Computed values

A freestanding sheet of HfSn₂S₅Se (biaxial strain ε∥ = -1.5%) was studied in PBEsol, where its computed band gap equals 0.6 eV.

Within PET-OMat-S (machine-learned potential), LaCoAgSi2 (I-4m2) is found to have an energy of formation of -0.5 eV/atom.

AgCuS (Pnma, #62) (uniaxial strain ∥ [010]: +1.5%, transverse dimensions constant) was studied in PBE, where its mean distance to the nearest neighbour equals 2.338 Å, its shortest distance from Cu to its first shell of neighbours equals 2.272 Å and its longest distance from Cu to its first shell of neighbours equals 2.356 Å.

Within PBEsol, Zr₄Al₃C₆ (P6₃/mmc, #194) (P = 10 GPa) is found to have a volume of 12 Å³/atom.

hcp Fe (P63/mmc) was studied in r²SCAN, where its density of states within about 0.2 eV of the Fermi level equals 1.130 states/eV per atom and its mean Fermi velocity equals 3.911 10⁵ m/s.

Within PBEsol, Sr₃Sc₃In₂C₂ (P-4m2, #115) is found to have a volume of 24 Å³/atom.

Within GFN1-xTB (tight binding), Ga3PAs2 (Cm) (Cm order with 44% unlike pairs) is found to have a volume of 23 Å³/atom.

Within mBJ, CO₂ (P6₂22, #180) is found to have a computed smallest direct gap of 8.111 eV.

LaYAl2O6 (Imm2) (+1.5% biaxial strain in the (001) plane) was studied in MACE-MPA-0 (machine-learned potential), where its energy relative to the unstrained cell equals 5.541 meV/atom and its mean in-plane stress, positive in tension equals 5.307 GPa.

Within PBEsol, TiRh₂CuAl₈ (Cmmm, #65) is found to have a computed band gap of 0.0 eV.

Within revTPSS, TlBi (R-3m, #166) is found to have a computed band gap of 0.0 eV.

SnPbSi₃Ge₅ (P1, #1) was studied in PBEsol, where its computed band gap equals 0.2 eV.

Within PET-OMat-S (machine-learned potential), LaIrGe (I4₁md, #109) is found to have an energy of formation of -0.8 eV/atom.

Within PBE, CuAu-type In₀.₅Ga₀.₅P is found to have a lattice constant a of 4.042 Å, a lattice constant c of 5.763 Å, a density of 4.347 g/cm³, a mean distance to the nearest neighbour of 2.449 Å, a shortest distance from P to its first shell of neighbours of 2.415 Å and a longest distance from P to its first shell of neighbours of 2.553 Å.

Within PBE, Dy₂FeGe₃ (P6₃/mmc, #194) is found to have an energy of formation of -0.6 eV/atom.

Within MACE-MPA-0+D3(BJ) (machine-learned potential), HfSSe (P3m1, #156) (biaxially strained by -0.5% in the (0001) plane) is found to have a volume of 23 Å³/atom.

BVO₄ (I-4, #82) (uniaxial strain ε = +1.6% along [110]) was studied in GW (G0W0 from PBE), where its computed band gap equals 5.2 eV.

AuCuSn₂ (R-3, #148) (biaxially strained by +1% in the (0001) plane) was studied in LDA, where its volume equals 20 Å³/atom.

Ga₂AlAs₃ (I-4m2, #119) (biaxially strained by +3% in the (001) plane) was studied in PBE, where its volume equals 24 Å³/atom.

IrNiSi (F-43m, #216) (lattice parameters set to CoNiSi values) was studied in SevenNet-l3i5 (machine-learned potential), where its elastic constant C11 equals 520.0 GPa, its elastic constant C12 equals 474.9 GPa and its elastic constant C44 equals -5.91 GPa.

Within GFN1-xTB (tight binding), NbW₂MoS₈ (P3m1, #156) (biaxially strained by -2% in the (0001) plane) is found to have a computed band gap of 0.0 eV.

Within PBE0@PBE, KO₃Br (R3m, #160) is found to have a computed smallest direct gap of 6.287 eV.

hexagonal GeSb₄Te₇ (P-3m1, #164) was studied in LDA, where its volume equals 30 Å³/atom.

Within PBE, TiMoIr3Co3 (P-4m2) is found to have a computed band gap of 0.0 eV.